a freestanding (-101)-oriented monoclinic Hf₀.₅Zr₀.₅O₂ (P21/c) thin film with a thickness of 8 cation layers (Hf and Zr in alternate planes, with 5 H2O taken up on each face per 35 Å² cell) was studied in one-shot HSE06 on r2SCAN+rVV10 orbitals and geometries (remark: not checked against measurements; some molecules are loosely bound and turn easily; sensitive to the arrangement of H; the k-mesh can miss a band edge), where its bulk-referenced electron affinity (average of the two surfaces) equals 1.28 eV.